Computed values

crystal	symmetry	case	method	remark	result
reaction of the OH⁻ anion with TaO(OH)2–OTaO(OH)2 (model compound for Ta2O5) that cleaves the Ta–O linkage in water	-	hydrolytic pathway, 1 M etchant, 6 added explicit waters	ωB97M-V/C-PCM//B3LYP-D4	this method missed its lab check; the change with temperature is unreliable; the metal has fewer neighbors than in many solids, so may react far more easily than its film; the metal may hold too few waters; ωB97M-V's barriers on metals are below measured ones; forms with a further bridge, which can be much lower, were left out	log10 of the Eyring rate constant per bond (s⁻¹) at 80 °C and 1 M etchant 2.5
diamond-cubic germanium	-	Al_Ge–F_i pair, exp. lattice, q = -2, C3v	PBEsol	-	d(Al–F) at the defect (64-atom host supercell, 1 k-point) 1.806 angstrom
Ir_Mo defect 1.2 Å beneath the Si-terminated hexagonal MoSi2(10-11) surface	-	-	rev-vdW-DF2	-	z(Ir) − z(top atoms of clean surface) -1.33 angstrom; distance of Ir from the ideal lattice position 0.13 angstrom; minimum Ir–Si interatomic distance 2.45 angstrom; Bader charge on Ir -1.31 e; largest shift in a host atom's position 0.12 angstrom
amorphous multicomponent oxide with In, Ga and Zn cations in a mole ratio of 2:1:1	-	In atom (bonded to 6 O; 3.47 Å from the defect) at an O vacancy holding two H (charge 0; as two H on metals; the missing O was bonded to 1 In, 2 Ga and 1 Zn; nearest metals Ga at 1.7 Å, Zn at 1.8 Å, In at 2.2 Å, Ga at 3.1 Å and In at 3.7 Å)	LAK on r²SCAN geometries	such values missed their lab check, which had only other elements; a learned potential made the glass	¹¹⁵In NQCC (C_Q) 196 MHz
zircon-type ZrSiO4	-	F_O–Y_Zr pair, lowest-energy configuration for each charge state	DD-r²SCAN	not checked against measurements	(0/+) thermodynamic transition level above the valence band edge 0.61 eV; pressure derivative of the (+1/0) level position above the valence-band maximum -12 meV/GPa; pressure coefficient of the energy separation from the (+1/0) level up to the CBM 38 meV/GPa
cluster of 4 Mg atoms on adsorbate-free Si(100) in the p(2×2) buckled-dimer reconstruction	-	not reacted with the substrate	rev-vdW-DF2	the same calculation in r2SCAN+rVV10 missed its lab check; may include a change of the surface itself; an atom lies within the surface	ΔE(upright or heaped − flat-lying) 1.59 eV
amorphous Nb2O5	-	reaction Nb-O + H2 → Nb-H + H-O of one molecule with one Nb-O bond, at one 1.88 Å bond picked for a low transition state and for a low product, with the attacked Nb bonded to 5 O, and the leaving O to 2 Nb at an angle of 99° to the bond	PBE0-D3(BJ) on r²SCAN+rVV10 geometries	barely checked against measurements; a learned potential made the glass; probably about 0.2 eV too low, to judge by coupled cluster on molecules; the search is unsure in glasses with a metal; reducing the cations instead may be far more favourable; the attacked bond doesn't fully break	TS energy (relative to the isolated molecule and bare glass) 0.92 eV; E_act with respect to the molecule's most favorable state next to the bond 0.54 eV
cluster of 5 Pd atoms on Ag(111)	-	most stable 3D or vertical isomer	r²SCAN+rVV10	-	shortest Pd-Pd internuclear distance in the cluster 2.62 angstrom; nearest-neighbor distance to a surface Ag atom 2.63 angstrom; net atomic charge summed over the cluster, Bader method -0.47 e; net spin magnetization of the cluster by Hirshfeld partitioning 0.0 Bohr magnetons; metal–support adhesion energy of the whole cluster, with the free cluster held in its adsorbed shape (positive if bound) 7.69 eV
an extra La atom in amorphous TiSi	-	relaxed from the largest voids, mean over sites	r2SCAN	a learned potential made the glass	Bader charge of La at the transition state of the easiest hop 1.02 e; volume assigned to lanthanum by Bader partitioning at the transition state of the lowest-activation-energy hop 21.5 Å^3; magnetic moment of La at the easiest hop's saddle 0 Bohr magnetons; d_NN(La) at the saddle point of the lowest-barrier hop 2.75 angstrom
amorphous In-Ga-Zn oxide (In:Ga:Zn = 2:3:1)	-	O atom (bonded to 1 In, 1 Ga and 1 Zn at 1.91 to 2.13 Å), defect-free, quenched sample 3	r2SCAN	such values missed their lab check; a learned potential made the glass	C_Q (e²qQ/h) of ¹⁷O 4.18 MHz; EFG asymmetry parameter η 0.27
(10-10) facet of LaCl3	-	ligand transfer Cl* + HI → I* + HCl, which hands I to a top La atom (originally bonded to 8 Cl), 1.96 nm² supercell	ωB97M-V//r²SCAN+rVV10	r2SCAN+rVV10 missed its lab check on barriers; a lower path may exist; the saddle covers only part of the step; the saddle may be that of another motion	activation barrier relative to the adsorbed state 1.08 eV; saddle-point energy relative to the separated reactants 0.59 eV; activation energy of the reverse reaction, measured from the adsorbed products 0.84 eV; effective activation energy E_a,eff (largest uphill climb from any state to a later one, desorption included) 1.08 eV
the aqueous cleavage of the Si-N bond of SiF3-NHSiH3 (a cluster model of silicon nitride) by HF2⁻	-	2 further explicit waters, etchant at 1 mol/L, associative path	LC-ωPBE-D3(BJ)/SMD//B3LYP-D4	this method missed its lab check; in ωB97M-V/SMD it lies below a neighboring minimum, so is no barrier from that side	Gibbs energy ΔG of transition state 2 (transfer of hydrogen) relative to the infinitely separated reactants at 25 °C -7.8 kJ mol⁻¹; third transition-state free energy at 25 °C for silicon–oxygen bond formation with hydrogen transfer, referenced to infinitely separated reactants -2.2 kJ mol⁻¹
Si-CH3-capped amorphous SiO2 with 4.1 groups per nm²	-	one impact of a neutral 15 eV Ar atom, incident along the surface normal, impact point 0.1 Å from the centre of the widest gap among the topmost atoms, path 1.83 Å from O at 1.7 Å below the top and 1.53 Å from O at 2.5 Å below the top, substrate at 0 K, depths relative to the highest host atom, positive downward	r²SCAN molecular dynamics	one trajectory, not a mean; a learned potential made the glass	instantaneous penetration depth of the projectile at 52.3 fs 2.00 angstrom; instantaneous penetration depth of the projectile at 56.8 fs 2.16 angstrom; instantaneous penetration depth of the projectile at 107.8 fs 2.20 angstrom; instantaneous penetration depth of the projectile at 175.3 fs 1.95 angstrom; instantaneous penetration depth of the projectile at 296.8 fs 0.13 angstrom; instantaneous penetration depth of the projectile at 392.8 fs -2.14 angstrom
reaction Mo(PhEt)2(g) → Mo(s) + PhEt(g) + cyclo[C(CHCH2)CHCHCHCHCH](g) + H2(g)	-	PhEt: ethylbenzene	ωB97M-V with measured sublimation enthalpies	this method missed its lab check	reaction enthalpy at 298 K -0.68 eV
cubic diamond (carbon)	-	vanadium substitutional, charge -1, spin 1, about Td symmetry, nucleus: C with 4 C at 1.49 to 1.56 Å, 2.57 Å from the atom with the most spin, mean of 12 alike	HSE06	-	smallest-magnitude principal value of the ¹³C hyperfine tensor 16.2 MHz; middle principal component of the carbon-13 HFC tensor (ordered by magnitude) 16.3 MHz; largest-magnitude principal component of the carbon-13 HFC tensor 20.4 MHz; core-polarization contribution to the ¹³C isotropic hyperfine coupling constant -0.45 MHz
BN	F-43m	interstitial Si, in the lowest form on its migration path	r2SCAN	a rival form or path lies close; not checked against measurements	ΔV_rel (q = +2, E_F = E_V) 18.6 Å^3; V_rel (q = +2, E_F = CBM) 19.6 Å^3
wurtzite aluminium nitride	-	K_Al center, charge +1, spin 3/2, about C3v symmetry, nucleus: Al with 4 N at 1.86 to 1.91 Å, 1.91 Å from the atom with the most spin, mean of 3 alike	r²SCAN on HSE06 geometries	a state with opposed spins is lower; the ground state is unsure; the isotropic part lacks core polarization	isotropic hyperfine parameter a for ²⁷Al -7.61 MHz; b(²⁷Al) = (A_∥ − A_iso)/2 0.19 MHz
wurtzite GaN	P63mc	Fe on Ga's site next to interstitial H, net spin 5 μB at charge +1 and 4 μB at charge 0, in a metastable form at charge +1	DD-r²SCAN	the carrier changes its orbital on the way; one vibration describes it poorly; such barriers missed their lab check, and real ones can be far lower	Marcus electron-capture barrier, q = +1 0.43 eV
SiI2OCH(CH2N(CH3)2)(CH3) adsorbed on Ni/Si-terminated NiSi(111) precovered with 10.4 O per nm²	-	1.54 nm² cell	rev-vdW-DF2	this method missed its lab check on clean surfaces; the surface itself rearranges; the layer rearranges into a lower form than its reference; an adsorbed state may be short-lived; may include a further rebuilding of the surface	formation energy (against CH4(g), NH3(g), H2O(g), SiH4(g), HI(g) and H2(g)) 1.01 eV; change in adsorption energy relative to the clean surface (positive = weaker binding) 1.02 eV
Mo atom dissolved interstitially in amorphous Zn2SiO4	-	total cell charge 0, mean over cells of the lowest-energy site	r2SCAN	a learned potential made the glass; charge or spin leaves the guest in some cells; an electronic state is unsure	Bader charge of Mo 1.67 e; total spin moment M_tot 4 Bohr magnetons
CHCHCH(a) → CHCHC(a) + H(a) on the Si-terminated (110) face of Mo5Si3	-	-	r²SCAN+rVV10//rev-vdW-DF2	the same calculation in rev-vdW-DF2 missed its lab check; the barrier may be too low, as DFT didn't follow the whole path; the barrier may be far too high, as the path may not begin at the reactant's lowest pose	activation barrier relative to the adsorbed reactant 1.13 eV
layered hexagonal (held flat) AlN with Mg on 8.33% of the cation sites and Si on 8.33% of the cation sites	-	clamped to the wurtzite phase's (0001) plane at +2% biaxial strain, one quasi-random Al40Mg4Si4N48 cell	r2SCAN	the same calculation in HSE06 missed its lab check	calculated E_g (counting any defect levels) 3.8 eV
a Si vacancy near the interface of SiO2 on 4H-SiC(1-100)	-	3.8 Å into the 4H-SiC from interface 2, at a site bonded to 4 C	TASK	one site in one model; a metastable level in HSE06; the same calculation in HSE06 missed its lab check	(-1/-2) charge transition level above the VBM of 4H-SiC 1.98 eV
gaseous Mo(EtCp)	-	name: (ethylcyclopentadienyl)molybdenum	binary-encounter-Bethe (BEB) theory on G0W0 levels//ωB97X-D3(BJ)	not checked against measurements	maximum total electron-impact ionization cross section 26.1 Å²; electron energy at the ionization cross section maximum 66 eV
an O vacancy with 2 N in place of 2 O beside it near the interface of SiO2 on the polar faces of GaN	-	0.7 Å into the amorphous SiO2 from interface 1, the Ga face, (0001), of GaN against SiO2	HSE06	one site in one model; involves a charge at which two N have bonded as N2 or its anion; the defect moves or rebonds away from this site	net magnetic moment (spin only) in charge state +2 0.00 Bohr magnetons
Ni(Me-amd) adsorbed on Al-terminated NiAl(100)	-	Me-amd: N,N'-dimethylacetamidinate	rev-vdW-DF2	-	minimum bond length from adsorbed-species nickel to surface aluminum 2.37 angstrom; shortest Ni(adsorbate)–Ni(surface) bond length 2.72 angstrom; minimum bond length from adsorbed-species nitrogen to surface aluminum 1.95 angstrom; minimum bond length from adsorbed-species carbon to surface aluminum 2.16 angstrom; internal Ni-N bond length of the adsorbate 2.04 angstrom; maximum C-N bond length within the adsorbate 1.52 angstrom
amorphous In3GaZn2O8 capped with amorphous HfO2	-	interstitial H (charge +1; 3.2 Å into the amorphous In3GaZn2O8 from the interface; nearest its centre are H at 0.0 Å, O at 1.0 Å and O at 1.6 Å) in a stack	PBEsol on HSE06 geometries	atoms' shifts narrowly missed their lab check; one small model of the interface	initial-state O 1s XPS shift produced by the defect at a single atomic site 3.4 Å from its center 0.12 eV; initial-state O 1s XPS shift produced by the defect at a single atomic site 3.5 Å from its center 0.16 eV; initial-state In 3d XPS shift produced by the defect at a single atomic site 3.5 Å from its center 0.22 eV; initial-state O 1s XPS shift produced by the defect at a single atomic site 3.7 Å from its center 0.35 eV
the aqueous cleavage of the Si-O bond of SiF3-OSi(OH)3 (a cluster model of SiO2) by water (helped by acetic acid)	-	3 further explicit waters, etchant at 1 mol/L, associative path	LC-ωPBE-D3(BJ)/SMD//B3LYP-D4	this method missed its lab check	ΔG_RC relative to isolated reactants (T = 25 °C) 9.8 kJ mol⁻¹; Gibbs free energy of the first transition state (Si-O bond formation) relative to the separated reactants at 25 °C 15.8 kJ mol⁻¹; ΔG for forming the first intermediate, an adduct, from the separate reactants at 25 °C 1.7 kJ mol⁻¹; Gibbs free energy of TS2 (Si–O bond formation) relative to the separated reactants at 25 °C 28.5 kJ mol⁻¹; Gibbs free energy change from the separated reactants to the second intermediate, an adduct, at 25 °C 3.8 kJ mol⁻¹; free energy of adduct intermediate IM3 with respect to the isolated reactants at 25 °C 19.9 kJ mol⁻¹
K segregated at the Σ5 (310)[001] symmetric tilt grain boundary in fcc Au	-	Au substitutional site, 1.4 Å off the boundary plane, 1 solute/0.54 nm²	r2SCAN	this method missed its lab check; may depend strongly on the coverage	energy change on moving the solute from a substitutional site in bulk Au to the segregation site -1.30 eV
monoclinic zirconium(IV) oxide	-	Ca_Zr–Cl_O pair, charge 0, spin 1/2, on the O site with 3 Zr at a mean 2.09 Å, about C1 symmetry, nucleus: O with 3 Zr at 2.06 to 2.18 Å, 2.44 Å from the atom with the most spin	r²SCAN on HSE06 geometries	this charge is never the stable one; the sign means little, as η is near 1	nuclear quadrupole coupling constant of ¹⁷O -1.55 MHz
fluorinated ZnO(10-10) surface of wurtzite, 11.9 F per nm²	-	C atom (bonded to 3 H and O) of intact adsorbed MeOH, adsorbed at a surface density of 0.75 × 10¹⁴ per cm²	r²SCAN ΔSCF on r²SCAN+rVV10 geometries	not checked against measurements; the surface is metastable, as it has a lower form	C 1s BE shift referenced to C with 3 H and one O as bonded neighbours in methanol vapour 0.02 eV; initial-state part of the C 1s shift (relative to C bonded to 3 H and O in gaseous MeOH) 1.28 eV; final-state (screening) part of the C 1s shift (relative to C bonded to 3 H and O in gaseous MeOH) -1.26 eV
bare (0001) surface of α-Al2O3	-	recoil ejection of O from the surface, cell 1.37 nm², 0 K, O lying 0.14 Å below the highest atom (3 O-Al bonds to the surface) recoiling with 15.08 eV at 50° from the outward normal, azimuth random and open, single trajectory	r²SCAN molecular dynamics	-	restoring force on the oxygen atom at t = 52.49 fs 0.57 eV/Å; restoring force on the oxygen atom at t = 61.26 fs 0.39 eV/Å; restoring force on the oxygen atom at t = 71.9 fs 0.30 eV/Å